First-principles data

r²SCAN run on Zr3GeO8 (Pmmm, no. 47), +3% uniaxial strain along [010], other dimensions held finished: hole mass (harmonic mean over directions) = 2.126 m_e, energy relative to the unstrained cell = 13.18 meV/atom, uniaxial stress, positive in tension = 11.60 GPa
PBEsol run on CaAl2HfO6 (R32, no. 155) finished: hole mass (harmonic mean over directions) = 0.904 m_e
r²SCAN run on ZrSn2S3Se3, 2D form finished: hole mass (harmonic mean over directions) = 0.272 m_e
PBEsol run on Cd2SnGeO6 (R3, no. 146) finished: hole mass (harmonic mean over directions) = 2.018 m_e
LDA run on CsSrCl3 (P1, no. 1) finished: hole mass (harmonic mean over directions) = 2.076 m_e
PBE run on TiSi2O6 (C222) finished: hole mass (harmonic mean over directions) = 2.022 m_e
PBEsol run on Mg3Zn5O8 (Cm), -2.25% biaxial strain in the (100) plane, other dimensions held finished: hole mass (harmonic mean over directions) = 0.745 m_e, energy relative to the unstrained cell = 12.92 meV/atom, mean in-plane stress, positive in tension = -7.758 GPa
RPBE run on GaAlO3 (R3m, no. 160) finished: hole mass (harmonic mean over directions) = 0.795 m_e
r²SCAN run on argutite (GeO2) (remark: doubtful) finished: hole mass (harmonic mean over directions) = 1.291 m_e
r²SCAN run on KLaTi2O6 (Pmm2, no. 25), on the lattice of KLaHf2O6 finished: hole mass (harmonic mean over directions) = 1.607 m_e
optB86b-vdW run on SiGe (Pm, no. 6) (remark: doubtful: the gap is so narrow that the bands may be inverted) finished: hole mass (harmonic mean over directions) = 0.138 m_e
PBEsol run on MgZn3O4 (P3m1, no. 156), +1% uniaxial strain along [0001] (remark: doubtful: the differences between the cells may be largely numerical noise or rounding) finished: hole mass (harmonic mean over directions) = 0.617 m_e
rSCAN run on NaLaTi2O6 (Amm2) (remark: doubtful) finished: hole mass (harmonic mean over directions) = 1.240 m_e
PBE+D3(BJ) run on GaYN2 (P-4m2, no. 115) finished: hole mass (harmonic mean over directions) = 1.449 m_e, shear modulus (Hill average) = 32.89 GPa, Young's modulus (Hill average) = 91.12 GPa, elastic constant C11 = 218.9 GPa, elastic constant C12 = 64.55 GPa
PBEsol run on Ga2Al4As3Sb3 (Cm, no. 8) (remark: doubtful) finished: hole mass (harmonic mean over directions) = 0.132 m_e
WC run on CuAlC2O6 (R-3) (remark: doubtful) finished: hole mass (harmonic mean over directions) = 5.046 m_e
PBE+D3(BJ) run on In3GaO6 (R3, no. 146), +1.12% shear strain between [0001] and [11-20] (remark: doubtful) finished: hole mass (harmonic mean over directions) = 1.743 m_e
LDA run on AuCl, 2D form, on the lattice of AuBr finished: hole mass (harmonic mean over directions) = 0.543 m_e
r²SCAN run on K3Sb2Cl9 (P321, no. 150) finished: hole mass (harmonic mean over directions) = 0.806 m_e
PBE run on CdScInO4 (R3m, no. 160), +3% uniaxial strain along [0001] finished: hole mass (harmonic mean over directions) = 2.238 m_e, energy relative to the unstrained cell = 6.774 meV/atom, uniaxial stress, positive in tension = 5.155 GPa
PBEsol run on InGaAl2Sb4 (P1), P1 order with 58% unlike pairs (remark: doubtful: the gap is so narrow that the bands may be inverted) finished: hole mass (harmonic mean over directions) = 0.055 m_e
PBE run on InAl3As3Sb (Ima2, no. 46) finished: hole mass (harmonic mean over directions) = 0.204 m_e
LDA run on Pb2TiZrO6 (P4/mmm), at 4.5 GPa finished: hole mass (harmonic mean over directions) = 0.421 m_e
PBEsol run on CuGaW2O8 (C2/c), -1% biaxial strain in the (100) plane finished: hole mass (harmonic mean over directions) = 1.927 m_e, energy relative to the unstrained cell = 1.979 meV/atom, mean in-plane stress, positive in tension = -2.690 GPa